Computed values

## amorphous Ga-Zn-O with Ga:Zn = 5:1, O atom (bonded to 2 Ga and 1 Zn; to 1 Ga and 2 Zn without the defect; 3.75 Å from the defect) at interstitial H (charge +1; as a hydroxyl; nearest metals Ga at 2.4 Å, Ga at 2.6 Å, Ga at 2.6 Å, Ga at 2.8 Å and Ga at 3.4 Å)
r2SCAN meta-GGA results
remark: such values missed their lab check; a learned potential made the glass; includes a lasting rearrangement of the glass
¹⁷O QCC (C_Q): 3.49 MHz
EFG asymmetry parameter η: 0.19

## InGaZnO4 in the amorphous phase, O atom (bonded to 2 Ga and 2 Zn; to 2 Ga and 1 Zn without the defect; 3.35 Å from the defect) at interstitial H (charge -1; as a hydroxyl; nearest metals Ga at 2.4 Å, Ga at 2.4 Å, Zn at 2.6 Å, Zn at 3.1 Å and Zn at 3.1 Å)
r2SCAN meta-GGA results
remark: not checked against measurements; a learned potential made the glass; metals trap two of the electrons, and in HSE06 such forms are almost never as stable as charge +1; includes a lasting rearrangement of the glass; without the cell's charged background, about 0.2 eV higher per unit of positive charge; with the core hole its sign may differ
initial-state chemical shift of the O 1s binding energy from its mean in the defect-free film: -0.39 eV
O 1s BE shift (initial state only, same atom, defective minus pristine): -0.86 eV

## isolated neutral Ne–Tl diatomic system, lowest potential curve found, separated-atom asymptote set to zero
scalar-relativistic MP2 results
remark: not checked against measurements; lacks spin-orbit coupling, which matters here
interaction potential at an internuclear distance of 2.6 Å: 0.169 eV
interaction potential at an internuclear distance of 2.8 Å: 0.067 eV
interaction potential at an internuclear distance of 3 Å: 0.020 eV

## gas-phase reaction Al(N(CH3)2)2(iPr-amd) → Al(N(CH3)2)2 + iPr-amd, iPr-amd: N,N'-diisopropylacetamidinate
ωB97M-V//PBE0-D3(BJ) results
remark: not checked against measurements
reaction enthalpy at 298 K: 513.1 kJ mol⁻¹

## gas-phase dissociative ionization e⁻ + ZnEt(NEt2) → Zn(NEt2)⁺ + C2H5 + 2 e⁻
PBE0-D3(BJ)//ωB97X-D3(BJ) results
remark: not checked against measurements
thermochemical threshold at 0 K: 9.86 eV

## Si (silicon), Mo in an interstitial position (Mo_i)
r2SCAN meta-GGA results
minimum Mo–Si interatomic distance in charge state +1: 2.40 Å
minimum Mo–Si interatomic distance in charge state 0: 2.39 Å

## amorphous Si3N4 with 4.3 NH2 and 4.3 NH per nm², O atom (in C2F3O2; bonded to C) of reacted CF3COOH (split into C2F3O2 (on Si) and H (on N)), coverage 0.86 per nm²
r2SCAN ΔSCF on r2SCAN+rVV10 geometries results
remark: not checked against measurements; one small patch, and a learned potential made the glass; the surface is metastable, as it has a lower form; other products may be lower; less sure, as electrons probably drifted into a level that the hole pulls down
O 1s binding energy shift relative to O bonded to C in gas-phase CF3COOH: -2.37 eV
O 1s final-state shift (screening part only) vs. C-bonded O in CF3COOH(g): -1.48 eV

## Ru(0001), with a quarter layer of O in hcp hollows (2×2), Cl atom (in ClMoO2; bonded to Mo) of reacted MoO2Cl2 (split into ClMoO2 (on O and Ru) and Cl (on Ru)), coverage 0.99 per nm²
RPBE ΔSCF on r2SCAN+rVV10 geometries results
remark: its lab check passed, but had no case like this; other products may be lower
Cl 2p3/2 core-level binding energy relative to EF (calibrated against one experimental peak): 198.39 eV

## amorphous In-Ga-Zn-O (In:Ga:Zn = 4:2:3), O atom (bonded to 2 In and 1 Ga; 3.03 Å from the defect) at interstitial H (charge -1; as H on metal; nearest metals Zn at 1.7 Å, In at 2.0 Å, Ga at 2.5 Å, Zn at 3.0 Å and In at 3.1 Å)
r2SCAN meta-GGA results
remark: such values missed their lab check; a learned potential made the glass; usually not the lowest form at this charge; includes a lasting rearrangement of the glass
¹⁷O QCC (C_Q): 4.67 MHz
EFG asymmetry parameter η: 0.70

## reaction Ru(cyclo[CH2CHCHCHCHCH])(C6H6)* → Ru(C6H6)* + cyclo[CH2CHCHCHCHCH]* on Ru/Si-terminated CsCl-type RuSi(110)
optB88-vdW//rev-vdW-DF2 results
remark: the same calculation in rev-vdW-DF2 missed its lab check
forward barrier Ea,fwd, referenced to the adsorbed reactant: 0.94 eV

## intermetallic ScPdGa (Pnma), after r2SCAN structural relaxation, unit cell with b < a < c
HSE06 hybrid DFT results
ρλ along the a axis at constant λ: 9.67 ×10⁻¹⁶ Ω m²
product of bulk resistivity and electron mean free path for current along b, with constant mean free path: 14.2 ×10⁻¹⁶ Ω m²
ρλ along the c axis at constant λ: 20.2 ×10⁻¹⁶ Ω m²
ratio λ/⟨σ⟩ of mean free path to direction-averaged conductivity (constant λ): 13.4 ×10⁻¹⁶ Ω m²

## gaseous F3NO⁻, doublet, anion of: trifluoramine oxide
ωB97X-D3(BJ) results
stockholder (Hirshfeld) charge on N: 0.16 e
stockholder (Hirshfeld) charge on O: -0.09 e
least positive fluorine partial atomic charge (Hirshfeld): -0.36 e
most positive Hirshfeld charge on a single F atom: -0.35 e
Hirshfeld spin density on N: 0.18
Hirshfeld spin density on O: -0.15

## CCCC* → 2 C2* on Si-terminated NiSi2(111)
harmonic transition-state theory on rev-vdW-DF2 results
remark: this method missed its lab check on barriers; the surface itself rearranges
base-10 logarithm of the forward reaction rate constant in s⁻¹ at 200 °C: 5.4
base-10 logarithm of the forward reaction rate constant in s⁻¹ at 300 °C: 6.8
base-10 logarithm of the forward reaction rate constant in s⁻¹ at 400 °C: 7.8
log10 kb (s⁻¹ per site, unit coverages) at 300 °C: 8.8

## perovskite (CaTiO3)_8 containing 1 substitutional Mg at Ca positions, stress-free, space group Pm, pseudocubic axes a ≤ b ≤ c
DFT (PBEsol) results
remark: the same calculation in PBEsol on the r2SCAN+rVV10 structure missed its lab check
optical dielectric constant along the a axis: 6.25
clamped-ion permittivity along the b axis: 6.17
ε∞ along c: 5.93

## titanium aluminum nitride TiAlN2 (I4_1/amd), Mn-on-Al substitution (MnAl), chemically ordered alloy
PBEsol on r2SCAN geometries results
Mn magnetic moment: 2.69 μ_B

## gaseous SiCl2(C2H4), name: dichloro(ethylene)silicon
ωB97M-V//ωB97X-D3(BJ) results
remark: not checked against measurements; spin-contaminated
vertical photodetachment energy of the anion in its rearranged form: 2.69 eV